Within PBEsol on r²SCAN+rVV10 geometries, perovskite (BaZrO₃)_8 containing 4 substitutional Hf at Zr positions (unstressed P42/mmc structure, one quasi-random configuration, a ≤ b ≤ c in pseudocubic notation) (remark: not checked against measurements) is found to have a mean Z*_aa(Ba) of 2.75 e, a mean Born effective charge Z*_bb of Ba of 2.75 e, an average c-axis Born charge of barium of 2.75 e, a mean Z*_aa(Zr) of 6.04 e, a mean Born effective charge Z*_bb of Zr of 6.04 e and an average c-axis Born charge of zirconium of 6.05 e.